Computed values

According to DD-r2SCAN, a calcium–carbon defect pair (Ca(Al)–C(O)) in corundum (Al₂O₃) (charge-state-specific ground-state geometry) (remark: the pair may not be bound; not checked against measurements) has a (2-/-) defect level above the top of the valence band of 5.97 eV, a shift per unit pressure of the (-1/-2) defect level measured from the valence band edge, E_T − E_V of 16 meV/GPa and a pressure coefficient of the (-1/-2) transition level relative to the conduction band, as depth below the CBM of 34 meV/GPa.
According to HSE06, chromium in an interstitial position (Crᵢ) in ζ-Nb₂O₅ (remark: a lower state may be missing; less sure for a partly filled d or f shell; the host's gap is unsure; this method missed its lab check) has a (4+/5+) defect level above the top of the valence band of 0.90 eV, a (4+/5+) defect level below the bottom of the conduction band of 3.18 eV, a (3+/4+) defect level above the top of the valence band of 1.34 eV, a (3+/4+) defect level below the bottom of the conduction band of 2.75 eV, a (0/+) defect level above the top of the valence band of 4.06 eV and a donor ionization energy (0/+) of 0.02 eV.
According to DD-r2SCAN, a fluorine–carbon defect pair (Fᵢ–C(Si)) in diamond cubic Si in No. 227 (net spin moment: 1 μB for charge 0, 0 μB for charge -1, metastable defect configuration for charge -1) (remark: one charge is never the lowest (negative U); one charge would lose its carrier to a band) has an acceptor ionization energy (-/0) of 1.21 eV and a (-/0) defect level below the bottom of the conduction band of -0.06 eV.
According to HSE06, ruthenium substituting for aluminum (Ru(Al)) in ordered AlSb₀.₅As₀.₅ in No. 115 (alloy with ordered site occupancies) (remark: spin-orbit coupling matters here, and is left out; less sure for a partly filled d or f shell) has a (0/+) defect level above the top of the valence band of 0.37 eV, a donor ionization energy (0/+) of 0.97 eV, an acceptor ionization energy (-/0) of 1.05 eV and a (-/0) defect level below the bottom of the conduction band of 0.29 eV.
At the DD-r2SCAN level, interstitial C next to interstitial C in 4H-SiC in P63mc (in its lowest form at each charge) (remark: not checked against measurements) shows a (+/2+) defect level above the top of the valence band of 0.40 eV, a shift per unit pressure of the (+2/+1) defect level measured from the valence band edge, E_T − E_V of 6 meV/GPa and a pressure coefficient of the (+2/+1) transition level relative to the conduction band, as depth below the CBM of -3 meV/GPa.
At the HSE06 level, a vacancy–nitrogen defect pair (Vac(In)–N(O)) in bixbyite In₂O₃ in No. 206 (In site surrounded by 6 O atoms averaging 2.19 Å away, m_tot(q = +3) = 1 μB, m_tot(q = +2) = 0 μB) (remark: it has rearranged away from the named sites; one charge is never the lowest (negative U); the same atoms are lower as another defect; the host itself traps this carrier about as well) shows a (2+/3+) defect level above the top of the valence band of 0.26 eV and a (2+/3+) defect level below the bottom of the conduction band of 2.34 eV.
At the r²SCAN level, a sodium–silver defect pair (Na(Zn)–Ag(Zn)) in zinc-blende SZn (charge-state-specific ground-state geometry) (remark: not checked against measurements) shows an acceptor ionization energy (-/0) of 0.03 eV, a shift per unit pressure of the (0/-1) defect level measured from the valence band edge, E_T − E_V of -15 meV/GPa and a pressure coefficient of the (0/-1) transition level relative to the conduction band, as depth below the CBM of 73 meV/GPa.
According to r2SCAN with HSE06 band edges, a ruthenium atom occupying a dysprosium lattice site in cubic Dy₂O₃ (on the 8a site with 6 O neighbours at a mean 2.28 Å) (remark: less sure for a partly filled d or f shell; the host's gap may be too narrow) has a (3-/-) defect level above the top of the valence band of 5.14 eV and a (3-/-) defect level below the bottom of the conduction band of 0.31 eV.
At the r2SCAN+rVV10 with HSE06 band edges level, silicon substituting for selenium (Si(Se)) in ordered GeSe₀.₂₅S₀.₇₅ in No. 2 (alloy with ordered site occupancies) shows a (2-/0) defect level above the top of the valence band of 0.62 eV and a (2-/0) defect level below the bottom of the conduction band of 1.00 eV.
According to r2SCAN with HSE06 band edges, Rh on Ga's site in Ga3AlP4 in P-43m (an ordered alloy) (remark: less sure for a partly filled d or f shell; a lower state may be missing) has a (0/+) defect level above the top of the valence band of 0.67 eV, a donor ionization energy (0/+) of 1.62 eV, an acceptor ionization energy (-/0) of 1.19 eV and a (-/0) defect level below the bottom of the conduction band of 1.10 eV.
At the HISS level, magnesium substituting for tin (Mg(Sn)) in cassiterite (O₂Sn) (net spin moment: 3 μB for charge +1, 2 μB for charge 0) (remark: the same atoms are lower as another defect; the spin is unsure; this method missed its lab check) shows a (0/+) defect level above the top of the valence band of 1.11 eV and a donor ionization energy (0/+) of 2.94 eV.
At the r²SCAN level, a tungsten–sulfur defect pair (W(Hf)–S(O)) in monoclinic HfO₂ (charge-state-specific ground-state geometry) (remark: its two charges lie on unlike sites or axes; not checked against measurements) shows a (0/+) defect level above the top of the valence band of 2.54 eV, a shift per unit pressure of the (+1/0) defect level measured from the valence band edge, E_T − E_V of -55 meV/GPa and a pressure coefficient of the (+1/0) transition level relative to the conduction band, as depth below the CBM of 60 meV/GPa.